DFT results

Crystal, Space group, Theory, Remark, Formation energy [eV per atom]
Cd2Si2SbAs3, C2, SevenNet-l3i5 (machine-learned potential), -, -0.1
Ca2Pt2Pd2P3, "I-4m2, tetragonal", HSE, doubtful: it includes the strain energy of another functional's geometry, -1.1
Cd2SnGeP3As, P1, GAM, -, 0.0
SnGeSe2S, "P2_1, monoclinic", PET-MAD-S 1.6 (machine-learned potential), doubtful: it includes the strain energy of another functional's geometry, -0.4
ScZr4Ru5, "P4/mmm, tetragonal", r²SCAN, -, -0.7
Ag2BiO4, I41/a, GGA-PBEsol, doubtful, -0.6
LaRu2GeSi, "I4mm, tetragonal", HSE, doubtful: it includes the strain energy of another functional's geometry, -0.9
Sr2Pt2Al3, C2/m, r²SCAN+SOC, doubtful: it includes the strain energy of another functional's geometry, -0.9